Simulation summary

## Mg<sub>3</sub>Rh<sub>2</sub>Ga<sub>4</sub> (C2/m, no. 12)
r²SCAN results
Im ε<sub>inter</sub> at ħω = 0.5 eV: 42
Im ε<sub>inter</sub> at ħω = 0.75 eV: 19
Im ε<sub>inter</sub> at ħω = 1 eV: 21
Im ε<sub>inter</sub> at ħω = 1.25 eV: 19
Im ε<sub>inter</sub> at ħω = 1.5 eV: 16
Im ε<sub>inter</sub> at ħω = 2 eV: 13